First-principles data

Task: estimate the HSE06 result for a (11-20) slab of Cd₃ZnS₂Te₂ (P3m1, trigonal) (10.7 Å slab).
Answer: average nearest-neighbor distance 2.510 Å, extent of the slab's atomic coordinates along the surface normal 9.722 Å and minimum interatomic distance 2.251 Å